DFT results

formula	space group	theory	ρλ product along the least favorable axis [×10⁻¹⁶ Ω m²]
Ca2AgIn3	Pmm2	DFT (r2SCAN)	34.4
tetragonal AgPd$_{2}$Sr$_{5}$	I4/mcm	DFT (r2SCAN)	33.8